Calculated properties

| formula | case | theory | magnetic moment within the Cu's atomic spheres (at 143.52 fs) [μB] | magnetic moment within the Cu's atomic spheres (at 188.17 fs) [μB] |
|---|---|---|---|---|
| clean Cu(100) surface after addition of 1.0 Cl/nm² | recoil ejection of Cu from the surface, kick along the outward normal to the Cu atom, which has 8 Cu-Cu and 1 Cu-Cl bonds to the surface and lies 1.67 Å below the highest atom, 1.01 nm² cell at 0 K, one trajectory after a recoil of 5.337 eV | r2SCAN molecular dynamics | 0.24 | 0.28 |